First-principles data

Q: What does r2SCAN+rVV10 give for the etch step (*Ge)GeCl3 + *Ge-Cl → *Ge-*Ge + GeCl4(g), where the two that stay were already bonded before the step (GeCl4 leaving, with a neighbour's Cl; once the site has reacted with 2 HCl) on Ge(111), with one Cl on each top Ge atom (1.25 nm² cell) (remark: includes the strain of a crowded layer)?
A: The zero-point correction to the reaction energy (to the separated products) is -0.04 eV.

Q: What does r2SCAN+rVV10 give for the reaction O-AlMeCl* + OH → O-AlMe(OH)* + Cl (ligand's substitution by a radical; following O-H* + AlMe2Cl → O-AlMeCl* + CH4; the grafted Al is bonded to one O and one OH of the surface) on α-cristobalite SiO2(101) with 4.9 single silanols per nm² (1.63 nm² cell)?
A: The zero-point correction to the reaction energy (from the separated reactants to the separated products) is 0.11 eV.